Calculated properties

## TaWN (P4/nmm, #129), (100) face, 7.7 Å film
SevenNet-0 (machine-learned potential) results
surface energy γ: 2.7 J/m^2

## Pt2PdGe4 (R-3m, #166)
PET-MAD-S 1.6 (machine-learned potential) results
polycrystalline shear modulus in the Voigt-Reuss-Hill approximation: 32.97 GPa
Young's modulus (Voigt–Reuss–Hill average): 90.66 GPa
elastic modulus C11: 153.0 GPa
elastic modulus C12: 111.8 GPa
elastic modulus C13: 84.93 GPa
elastic modulus C33: 223.8 GPa

## Hg2NiTeO6 (R-3)
HSE results
remark: not the ground state
computed largest eigenvalue gap in the neighborhood of the Fermi level: 1.781 eV
computed HOMO-LUMO gap: 1.781 eV
maximum local spin moment: 1.771 Bohr magnetons

## Sc2Ag2Al (Cmmm), (110) surface, 12.6 Å film
GGA-PBEsol results
work function: 3.3 eV

## La2Cu4As2P (C2221, #20)
optPBE-vdW results
mean density of states in a window of roughly ±0.4 eV centred on EF: 0.453 states/eV per atom

## ZrRu2Sn (Fm-3m), neutral Ru-on-Sn antisite, 32-atom cell
r²SCAN results
remark: doubtful: the average over energy may be far from the value at the Fermi level itself, and can even change the other way
mean density of states in a window of roughly ±0.4 eV centred on EF: 0.309 states/eV per atom

## La6In2CO (Fm-3m, #225), scandium substituting for indium, 1 in 8
HSE results
mean density of states in a window of roughly ±0.4 eV centred on EF: 0.514 states/eV per atom

## Hf4Fe, thin (100)-oriented layer, about 12 Å thick, with Zr for the outermost Hf
HSE results
mean density of states in a window of roughly ±0.2 eV centred on EF: 0.669 states/eV per atom

## Zr3WN6 (Cmc21, #36)
B3LYP+SOC results
computed largest eigenvalue gap in the neighborhood of the Fermi level: 3.113 eV
computed HOMO-LUMO gap: 3.113 eV

## Zr2TiNb3N6 (P3m1)
optB88-vdW results
mean density of states in a window of roughly ±0.4 eV centred on EF: 0.359 states/eV per atom

## Hf3TiN (Amm2, #38)
r2SCAN+rVV10+SOC results
remark: doubtful: the cell and its end members may not have kept one structure
Ti4N–Hf4N mixing energy (Cmmm endmembers as reference): 26.15 meV per atom

## TaAu2Cu (P4/mmm), (110) surface, 4.1 Å film
GGA-PBEsol results
computed energy band gap: 0.0 eV

## Sc2Rh5B2Ge (P4/mbm, #127), titanium substituting for scandium, 1 in 8
optPBE-vdW results
remark: doubtful: it includes the strain energy of another functional's geometry
substitutional energy: 1.0 eV

## hexagonal magnesium diboride, copper substituting for magnesium, 12.5% Cu
SCAN results
mean density of states in a window of roughly ±0.4 eV centred on EF: 0.205 states/eV per atom

## MgRu2Al3 (P4/mmm, #123)
SevenNet-l3i5 (machine-learned potential) results
lowest optical phonon frequency at Γ (imaginary shown as negative): 85.03 cm-1

## Zr2Ta2WC5 (Cm, #8), titanium substituting for zirconium (site 2 of 2), 1 in 6
r2SCAN+SOC results
mean density of states in a window of roughly ±0.4 eV centred on EF: 0.291 states/eV per atom

## Ca2Pt4CuGe3 (P-4m2, #115), neutral germanium vacancy (5-fold site), 30-atom cell, from the pure elements
GGA-PBEsol results
ΔEf: 2.0 eV

## NbW2S4Te2 (Cm), sheet, 1 layer
rVV10 results
mean density of states in a window of roughly ±0.2 eV centred on EF: 0.428 states/eV per atom

## VGa2Al8 (P-1, #2)
r²SCAN results
remark: doubtful: it includes the strain energy of another functional's geometry
ΔHf: -0.1 eV atom⁻¹

## Rb2GeCl4Br2 (I4/mmm), neutral Ge vacancy, 36-atom cell, from the pure elements
BLYP+D3 results
remark: doubtful: it includes the strain energy of another functional's geometry
ΔEf: 5.7 eV

## cubic STO
HSE results
computed largest eigenvalue gap in the neighborhood of the Fermi level: 3.295 eV
computed HOMO-LUMO gap: 3.295 eV
experimental value: band gap = 3.2 eV (298 K)

## Hf2VCN2 (P3m1, #156), titanium substituting for hafnium (next to 6 N), 1 in 8
GGA-PBEsol results
remark: doubtful: the cells may differ in a second way, such as a distortion that only some of them made, so their differences needn't come from the stated change
substitutional energy: -0.1 eV

## Sc2Pd2Sn (P4/mbm, #127)
PET-OMat-S (machine-learned potential) results
polycrystalline shear modulus in the Voigt-Reuss-Hill approximation: 36.47 GPa
Young's modulus (Voigt–Reuss–Hill average): 97.38 GPa
elastic modulus C11: 149.4 GPa
elastic modulus C12: 73.21 GPa
elastic modulus C13: 79.23 GPa
elastic modulus C33: 125.4 GPa

## La3ZnN (R-3c, #167), boron substituting for nitrogen, 1 in 6
r²SCAN results
remark: doubtful
substitutional energy: 4.1 eV